Calculated properties

Q: What does DFT (PBEsol) give for the solute element W at the (111)-oriented free surface of copper (Cu) (Fm-3m, cubic) (12.4 Å terraces separated by type-A steps on unreconstructed (557), with one W atom adsorbed at a terrace site for every 7.6 Å of step)?
A: The local magnetic moment on W is 2.3 μB.